DFT results

partially F-substituted Si(100)-(2×1):H (one H per dimer atom, 6.8 H nm⁻² exchanged for F), 1.18 nm² cell; r²SCAN+rVV10 (remark: this method missed its lab check on level shifts); highest occupied level of the slab's upper half (relative to vacuum) -6.71 eV; lowest unoccupied level of the slab's upper half (relative to vacuum) -5.48 eV
gas-phase reaction As(nPr)3 → AsH(nPr)2 + propene; transition-state theory on PBE0-D3(BJ) (remark: not checked against measurements); log10 of the high-pressure rate constant in s⁻¹ (200 °C) -15.0; log10 of the high-pressure rate constant in s⁻¹ (300 °C) -9.9; log10 of the high-pressure rate constant in s⁻¹ (400 °C) -6.3
adsorbed Cu monomer on Co(0001) stretched biaxially by 3%; RPBE (remark: not checked against measurements); hopping diffusion barrier in the easiest direction 0.069 eV
OH-terminated amorphous HfO2 (6.7 OH nm⁻²), reaction O-H* + HfCp(NMe2)3 → O-Hf(C5H5)(NMe2)2* + HNMe2 (HfCp(NMe2)3 = (cyclopentadienyl)tris(dimethylamido)hafnium) at a full inhibitor layer of iodoethane (bound by EtI → C2H5* + I*; 1.7 per nm²), 1.19 nm² cell, gas at 10 Pa; transition-state theory on rev-vdW-DF2//r²SCAN+rVV10 (remark: not checked against measurements; a spectator ligand has slipped on or left its metal; from a constrained structure, not a true saddle; one patch of a glass that a learned potential made; with estimated vibrations); log10 of the reverse rate constant in s⁻¹ (250 °C) 7.6
Ru (P63/mmc), C_i–C_i defect pair, 96-site supercell; DFT-r2SCAN; C-C distance (in the most stable configuration found) 4.28 Å
aqueous speciation reaction [WO2(OH)2(H2O)2] + H3PO4 = [WO2(H2PO4)(OH)(H2O)2] + H2O, ligand, in any protonation state: phosphate; r²SCAN-D4/SMD//B3LYP-D4 with no outer waters (remark: not checked against measurements, and ωB97M-V/SMD's mean absolute error on binding constants is 8.1 log units); log10 of the equilibrium constant at 25 °C 2.2
gaseous La(SH), name: (sulfanyl)lanthanum; PBE0-D3(BJ)//ωB97X-D3(BJ); electronic energy of the triplet relative to the singlet 0.03 eV
reaction WSCl2(g) + e⁻ → WSCl⁺(g) + Cl(g) + 2e⁻; ωB97M-V//ωB97X-D3(BJ) (remark: not checked against measurements; a ground state's spin is unsure); thermochemical threshold energy at 0 K 12.84 eV